Formula & System & Theory & Remark & Result \\
\hline
HF$_2$⁻-induced splitting of Si(GeH$_3$)$_3$-OH (SiGe model cluster) at its Si–O bond under aqueous conditions & 3 further explicit waters, etchant at 1 mol/L, associative path & PBE0-D3(BJ)/SMD//B3LYP-D4 & this method missed its lab check; in ωB97M-V/SMD it lies below a neighboring minimum, so is no barrier from that side & Gibbs energy of the second transition state relative to the separated reactants (Si-O breaks and H transfer, 25 °C) 44.8 kJ/mol \\
aqueous oxidation of the Si-Si bond of Si(OSiH3)(SiH3)(OH)-SiH3 (a cluster model of silicon with oxygen) by peracetic acid & 3 further explicit waters, etchant at 1 mol/L, multistep oxidation & r2SCAN-D4/SMD//B3LYP-D4 & this method missed its lab check & Gibbs energy of the second transition state relative to the separated reactants (Si-O forms, Si-Si breaks and O-O breaks, 25 °C) 38.9 kJ/mol \\